At the scalar-relativistic PBE0 level, an isolated neutral Ca–Os atom pair (lowest electronic state found, classical scattering by the repulsive part of the potential, by centre-of-mass energy) (remark: not checked against measurements) shows a momentum-transport cross section for collisions at 100 eV of 4.07 Å², a momentum-transport cross section for collisions at 300 eV of 2.63 Å², a momentum-transport cross section for collisions at 1000 eV of 1.48 Å² and a momentum-transport cross section for collisions at 3000 eV of 0.781 Å².
At the scalar-relativistic LDA level, an isolated neutral Cr–Pd atom pair (lowest electronic state found, classical scattering by the repulsive part of the potential, by centre-of-mass energy) (remark: not checked against measurements) shows a momentum-transport cross section for collisions at 100 eV of 3.78 Å², a momentum-transport cross section for collisions at 300 eV of 2.41 Å², a momentum-transport cross section for collisions at 1000 eV of 1.37 Å² and a momentum-transport cross section for collisions at 3000 eV of 0.722 Å².
At the scalar-relativistic CCSD(T) level, an isolated neutral Cl–Sc atom pair (lowest electronic state found, classical scattering by the repulsive part of the potential, by centre-of-mass energy) (remark: not checked against measurements) shows a momentum-transport cross section for collisions at 100 eV of 3.41 Å², a momentum-transport cross section for collisions at 300 eV of 1.98 Å², a momentum-transport cross section for collisions at 1000 eV of 0.911 Å² and a momentum-transport cross section for collisions at 3000 eV of 0.399 Å².
At the scalar-relativistic PBE0 level, an isolated pair of neutral As and Ir atoms (lowest electronic state found, classical scattering by the repulsive part of the potential, by centre-of-mass energy) (remark: not checked against measurements) shows a momentum-transport cross section for collisions at 100 eV of 4.66 Å², a momentum-transport cross section for collisions at 300 eV of 3.08 Å², a momentum-transport cross section for collisions at 1000 eV of 1.74 Å² and a momentum-transport cross section for collisions at 3000 eV of 0.975 Å².
According to scalar-relativistic CCSD(T), an isolated neutral S–Cu atom pair (lowest electronic state found, classical scattering by the repulsive part of the potential, by centre-of-mass energy) (remark: not checked against measurements; less sure, as one determinant describes the pair poorly) has a momentum-transport cross section for collisions at 3000 eV of 0.443 Å².
According to scalar-relativistic r2SCAN, an isolated pair of neutral La and Hf atoms (lowest electronic state found, classical scattering by the repulsive part of the potential, by centre-of-mass energy) (remark: not checked against measurements) has a momentum-transport cross section for collisions at 100 eV of 5.60 Å², a momentum-transport cross section for collisions at 300 eV of 3.66 Å², a momentum-transport cross section for collisions at 1000 eV of 2.12 Å² and a momentum-transport cross section for collisions at 3000 eV of 1.20 Å².
At the scalar-relativistic PBE0 level, an isolated neutral Br–Bi atom pair (lowest electronic state found, classical scattering by the repulsive part of the potential, by centre-of-mass energy) (remark: not checked against measurements) shows a momentum-transport cross section for collisions at 100 eV of 5.51 Å², a momentum-transport cross section for collisions at 300 eV of 3.49 Å², a momentum-transport cross section for collisions at 1000 eV of 1.98 Å² and a momentum-transport cross section for collisions at 3000 eV of 1.08 Å².
According to scalar-relativistic LDA, an isolated neutral Ca–In atom pair (lowest electronic state found, classical scattering by the repulsive part of the potential, by centre-of-mass energy) (remark: not checked against measurements) has a momentum-transport cross section for collisions at 100 eV of 4.49 Å², a momentum-transport cross section for collisions at 300 eV of 2.65 Å², a momentum-transport cross section for collisions at 1000 eV of 1.39 Å² and a momentum-transport cross section for collisions at 3000 eV of 0.697 Å².
According to scalar-relativistic CCSD(T), an isolated neutral Mn–As atom pair (lowest electronic state found, classical scattering by the repulsive part of the potential, by centre-of-mass energy) (remark: not checked against measurements; less sure, as one determinant describes the pair poorly) has a momentum-transport cross section for collisions at 100 eV of 3.76 Å², a momentum-transport cross section for collisions at 300 eV of 2.32 Å² and a momentum-transport cross section for collisions at 1000 eV of 1.19 Å².
According to scalar-relativistic Hartree-Fock, an isolated neutral He–Ge atom pair (lowest electronic state found, classical scattering by the repulsive part of the potential, by centre-of-mass energy) (remark: not checked against measurements) has a momentum-transport cross section for collisions at 100 eV of 1.36 Å², a momentum-transport cross section for collisions at 300 eV of 0.637 Å², a momentum-transport cross section for collisions at 1000 eV of 0.240 Å² and a momentum-transport cross section for collisions at 3000 eV of 0.0871 Å².
According to scalar-relativistic MP2, an isolated neutral B–Au atom pair (lowest electronic state found, classical scattering by the repulsive part of the potential, by centre-of-mass energy) (remark: not checked against measurements) has a momentum-transport cross section for collisions at 100 eV of 2.60 Å², a momentum-transport cross section for collisions at 300 eV of 1.56 Å², a momentum-transport cross section for collisions at 1000 eV of 0.757 Å² and a momentum-transport cross section for collisions at 3000 eV of 0.344 Å².
At the scalar-relativistic LDA level, an isolated neutral S–Rb atom pair (lowest electronic state found, classical scattering by the repulsive part of the potential, by centre-of-mass energy) (remark: not checked against measurements) shows a momentum-transport cross section for collisions at 100 eV of 4.00 Å², a momentum-transport cross section for collisions at 300 eV of 2.35 Å², a momentum-transport cross section for collisions at 1000 eV of 1.12 Å² and a momentum-transport cross section for collisions at 3000 eV of 0.531 Å².
At the scalar-relativistic CCSD(T) level, an isolated pair of neutral Ar and Cr atoms (lowest electronic state found, classical scattering by the repulsive part of the potential, by centre-of-mass energy) (remark: not checked against measurements; less sure, as one determinant describes the pair poorly) shows a momentum-transport cross section for collisions at 100 eV of 3.31 Å², a momentum-transport cross section for collisions at 300 eV of 1.89 Å², a momentum-transport cross section for collisions at 1000 eV of 0.944 Å² and a momentum-transport cross section for collisions at 3000 eV of 0.436 Å².
At the scalar-relativistic r2SCAN level, an isolated neutral Ar–Cs atom pair (lowest electronic state found, classical scattering by the repulsive part of the potential, by centre-of-mass energy) (remark: not checked against measurements) shows a momentum-transport cross section for collisions at 100 eV of 5.27 Å², a momentum-transport cross section for collisions at 300 eV of 3.01 Å², a momentum-transport cross section for collisions at 1000 eV of 1.45 Å² and a momentum-transport cross section for collisions at 3000 eV of 0.701 Å².
At the scalar-relativistic ωB97M-V level, an isolated pair of neutral Zn and Pt atoms (lowest electronic state found, classical scattering by the repulsive part of the potential, by centre-of-mass energy) (remark: not checked against measurements) shows a momentum-transport cross section for collisions at 100 eV of 4.54 Å², a momentum-transport cross section for collisions at 300 eV of 2.92 Å², a momentum-transport cross section for collisions at 1000 eV of 1.66 Å² and a momentum-transport cross section for collisions at 3000 eV of 0.938 Å².
According to scalar-relativistic MP2, an isolated pair of neutral Li and B atoms (lowest electronic state found, classical scattering by the repulsive part of the potential, by centre-of-mass energy) (remark: not checked against measurements) has a momentum-transport cross section for collisions at 100 eV of 0.729 Å², a momentum-transport cross section for collisions at 300 eV of 0.302 Å², a momentum-transport cross section for collisions at 1000 eV of 0.0867 Å² and a momentum-transport cross section for collisions at 3000 eV of 0.0209 Å².